When a monoclinic Ba3Pd7In2(100) slab (C2/m) (film thickness 4.7 Å) is calculated with r²SCAN, the work function Φ is 2.9 eV.
We ran MS0 on As_{P}[0] in tetragonal In4PAsSb2 (P-4m2) (32-atom cell, μi = μi(pure element)) (remark: doubtful: it includes the strain energy of another functional's geometry) and found that its formation energy is -0.2 eV.
When trigonal Ti2N (dititanium nitride) (P-31m) is calculated with r²SCAN, the length of lattice vector a is 5.160 angstrom, the c lattice constant is 4.752 angstrom, the crystallographic density Dx is 4.989 g cm⁻³, the average nearest-neighbor distance ⟨dNN⟩ is 2.085 angstrom and the shortest interatomic distance is 2.084 angstrom. In experiments on Ti2N (P42/mnm), the density is 4.913 g/cm³ (X-ray density).
When a (11-20) film of RbNaTlBi (about 11 Å thick (on the ordered crystal's own axes)) is calculated with TM, the computed Eg (direct) is 0.752 eV.